Simulation summary

Within DFT-HSE06, B19′ NiTi (001) (18.6 Å thick film) is found to have an average DOS within approximately ±0.2 eV of the Fermi level of 0.337 states/eV per atom.